First-principles data

[DFT (PBEsol)] B-tantalum pentoxide, (001) slab, 8.0 Å thick layer: mean nearest-neighbour (NN) spacing = 1.847 angstrom, height difference between the highest and lowest nuclei in the film = 9.140 angstrom, shortest interatomic distance = 1.745 angstrom